Computed values

We ran GGA-PBE on a neutral vacant N site (Va_{N}) in γ-trisilicon tetranitride (space group Fd-3m) (calculated in a cell of 28 atoms) (remark: doubtful) and found that its net μ_spin per cell is 0.332 μB and its largest local magnetic moment (spin contribution) is 0.063 μB.